Calculated properties

Q: What does r²SCAN+rVV10 give for the etch step (*Ge)2GeCl2 + H2O(g) → (*Ge)GeCl2(OH) + *GeH (H2O breaking the Ge-Ge back bond; once the site has reacted with 1 Cl2) on chlorine-passivated Ge(100)-2×1 surface with one chlorine atom on each dimer atom (1.28 nm² supercell) (remark: not checked against measurements; includes the strain of a crowded layer)?
A: The reactant adsorption energy (negative if bound) is -0.46 eV and the E(product) − E(separated reactants) is -0.55 eV.

Task: estimate the RPBE//r²SCAN+rVV10 result for the etch step (*O)SiF3 + CF3(g) → *OCF3 + SiF3(g) (CF3• breaking the last Si-O back bond, from the O side; once the site has reacted with 2 HF) on amorphous-phase SiO2, θ(F) = 4.1 nm⁻² (initial bond lengths at one Si site: Si–F 1.56, 1.57, 1.57 Å, Si–O 1.60 Å, cell area 1.45 nm²) (remark: not checked against measurements; one patch of a glass that a learned potential made; one site of one small amorphous model; the surface is metastable, as it has a lower form).
Answer: adsorption energy before reaction (negative if bound) 0.23 eV and reaction energy ΔE = E(separated products) − E(separated reactants) 1.16 eV

Task: estimate the r²SCAN+rVV10 result for the reaction N-H* + Si3H8 → N-SiH2(SiH3)* + SiH4 (first ligand exchange) on β-Si3N4(0001) with 6.0 NH2 and 6.0 NH per nm² (1.50 nm² cell) (remark: not checked against measurements).
Answer: reactant adsorption energy (negative if bound) -0.47 eV, reaction energy after byproduct desorption, relative to the separated reactants -0.61 eV, reaction energy from separated reactants to separated products at the most favorable site found -0.70 eV, energy of the adsorbed products relative to the separated reactants, prior to desorption -0.86 eV and ΔE for desorption of the volatile product 0.25 eV

Q: What does ωB97M-V//r²SCAN+rVV10 give for the etch step (*Si)3SiCl + Br2(g) → (*Si)2SiBrCl + *SiBr (Br2 breaking the Si-Si back bond) on Si(111), with one Cl on each top Si atom (1.15 nm² cell) (remark: not checked against measurements)?
A: The adsorption energy before reaction (negative if bound) is -0.22 eV.